DFT results

With r2SCAN-D4//PBE0-D3(BJ), we obtain for the gas-phase reaction Ir(MeCp)(chd) + H2 → IrH(chd) + MeCpH (chd: 1,3-cyclohexadiene) (remark: not checked against measurements) a ΔH(298 K) of reaction of 236.0 kJ mol⁻¹.
Calculations on CH2CHNH2(a) → CHCHNH2(a) + H(a) on NiAl(110)-Al/Ni with RPBE//rev-vdW-DF2 yield an activation barrier relative to the adsorbed reactant of 0.90 eV and an apparent activation energy relative to the gas-phase reactant of 0.95 eV.
With PBE0-D3(BJ) on r2SCAN+rVV10 geometries, we obtain for the reaction Al-O + NH3 → Al-NH2 + H-O of one molecule with one Al-O bond in glassy Al2O3 (one scissile bond of 1.88 Å selected for a low-lying transition state, with 5 O around the target Al and 3 Al around the leaving O, whose other bonds are at 94° and 131° to it) (remark: barely checked against measurements; a learned potential made the glass; other bonds change too; probably about 0.2 eV too low, to judge by coupled cluster on molecules; the search is unsure in glasses with a metal; includes the molecule's move from another atom, where it may react more easily; the attacked bond doesn't fully break) a barrier height from the molecule's lowest-energy configuration adjacent to the bond of 1.22 eV.
Calculations on one CO molecule in hydrogenated amorphous silicon carbide (SiC:H) with 42% H (modelled as Si40C44H60) (at one cell's bottleneck, in a ring of 9 Si and 9 C atoms, centred 1.53 Å from the nearest atom of the undisturbed glass, closest contact C to H 1.86 Å, at the transition state) with r2SCAN+rVV10 (remark: the glass is a bond-switching model; for the intact gas, which may also react with the glass; a lower path may be missing) yield a total Bader charge of the molecule of -0.15 e, a guest molecule bond length of 1.150 Å, a max. atomic displ. (host atoms) of 0.97 Å and a strain energy of the glass network of 0.78 eV.
Calculations on Pd2Be in I4/mmm (r2SCAN structure) with r2SCAN + Boltzmann transport with a constant mean free path (remark: this method missed its lab check; a component's sign depends on the scattering that is assumed; the bands' parts of the mean Hall coefficient nearly cancel, so unequal scattering could change even its sign) yield an ordinary RH (B ∥ a, B → 0, 295 K) of -0.794 ×10⁻¹⁰ m³/C, a RH (ordinary, B → 0, B ∥ c, T = 295 K, negative if electron-like) of 0.785 ×10⁻¹⁰ m³/C and an ordinary RH at 295 K (low-field limit, directional average, negative if electron-like) of -0.267 ×10⁻¹⁰ m³/C.
Calculations on the gas-phase reaction MoF5(NEtMe) → MoF5 + NEtMe with a collision-limit estimate on PBE0-D3(BJ) (remark: not checked against measurements) yield a log₁₀ of the upper-bound high-pressure-limit rate coefficient in s⁻¹ at 200 °C of -1.0, a log₁₀ of the upper-bound high-pressure-limit rate coefficient in s⁻¹ at 300 °C of 2.6 and a log₁₀ of the upper-bound high-pressure-limit rate coefficient in s⁻¹ at 400 °C of 5.2.
Calculations on an unsupported 1.24-nm-thick nanosheet with (111) faces, made of Cu in Fm-3m, cubic (thickness: 6 atomic layers, top-side adsorbate: ordered H at 9 atoms/nm², temperature: 300 K, transport direction: [1-21]) with RPBE on rescaled r2SCAN geometries (remark: not checked against measurements) yield a G_ball/W of 13.8 G₀/nm, a G_ballistic/A of 0.838 ×10¹⁵ S/m², a bulk-normalized ballistic conductance per area of 0.781, an electrical conductivity normalized to the bulk value for the same constant relaxation time of 0.555 and a ballistic conductance relative to the clean film along the same crystal direction of 0.786.
With DLPNO-CCSD(T)/CBS//B3LYP-D4 plus ωB97M-V/SMD solvation, we obtain for Si-C bond breaking by acid hydrolysis (H3O⁺, aqueous) in the Si(OSiH3)(OH)2-CH3 cluster model of a low-dielectric-constant organosilicate (1 M etchant, +3 explicit H2O, dissociative route) (remark: this method missed its lab check; the change with temperature is unreliable; probably too high, as the hydronium must stay beside the bond) a log10 of the pseudo-first-order Eyring rate constant per bond in s⁻¹ at 80 °C and 1 mol/L etchant of -16.1 and a log10 of the pseudo-first-order Eyring rate constant per bond in s⁻¹ at 160 °C and 1 mol/L etchant of -12.6.
With r2SCAN+rVV10//rev-vdW-DF2, we obtain for solid Ga(C7H9O2)3 (C7H9O2 has SMILES CC(=O)C1=C([O-])CCC1) (molecular crystal, space group P21/c, Z = 4 in the primitive cell, hypothetical structure based on the Al analogue) (remark: the same calculation in rev-vdW-DF2 missed its lab check on differences between like compounds) a static sublimation energy without vibrational contributions of 197.3 kJ mol⁻¹ and a sublimation enthalpy at 298 K, estimated as the static lattice energy magnitude minus 2RT of 192.4 kJ mol⁻¹.
Calculations on an O atom (bonded to 3 Ga; 2.46 Å from the defect) at interstitial H (charge +1; as a hydroxyl; nearest metals Ga at 2.4 Å, Zn at 2.5 Å, Ga at 2.9 Å, In at 3.0 Å and In at 3.0 Å) in amorphous oxide with a metal composition of In:Ga:Zn = 1:3:2 with LAK on r2SCAN geometries (remark: such values missed their lab check; a learned potential made the glass) yield a C_Q(¹⁷O) of 4.32 MHz.
Calculations on an In atom (bonded to 5 O at 2.04 to 2.35 Å) in amorphous oxide with a metal composition of In:Ga:Zn = 2:2:1 (sample 6, generated by quenching, no defect introduced) with r2SCAN with semicore states (remark: such values missed their lab check, which had only other elements; a learned potential made the glass) yield a ¹¹⁵In quadrupolar coupling constant C_Q of -361 MHz.
Calculations on the gas-phase ion-pair formation e⁻ + (CH2SiCl2)2 → C2H3Cl4Si2⁺ (SMILES Cl[Si]1(Cl)[CH][Si](Cl)(Cl)C1) (rearranged) + H⁻ + e⁻ (parent molecule: 1,1,3,3-tetrachloro-1,3-disilacyclobutane) with CCSD(T)//ωB97X-D3(BJ) (remark: not checked against measurements) yield a thermochemical reaction threshold ΔE(0 K) of 11.99 eV.